* SiN(C(CH3)(NCH3))(CH3)* + H* formation from SiHN(C(CH3)(NCH3))(CH3)* on a (0001)-oriented Ru surface: RPBE//rev-vdW-DF2 activation barrier relative to the adsorbed reactant 0.33 eV
* cyclo[CCCHCHCH] adsorbed on Ni/Si-terminated NiSi(111) precovered with 13.0 Si per nm², 1.16 nm² cell: rev-vdW-DF2 (remark: this method missed its lab check on clean surfaces) formation energy with CH4(g) and H2(g) as reference states 5.49 eV